Computed values

a mean-field microkinetic model on rev-vdW-DF2 (worse than guessing on published processes) gives thermal Ir ALD on Ir(111) with CpIr(C2H4)2 as the precursor and N2O as the co-reactant (doses: 10 Pa for 2 s then 100 Pa for 10 s, with 5 s purges) (remark: this model missed its lab check; the model has no sink for the precursor's carbon, so any that stays limits growth; self-limited growth, with solid C favoured) a net number of Ir atoms deposited per unit area per cycle at 300 °C of 0.69 atoms/nm².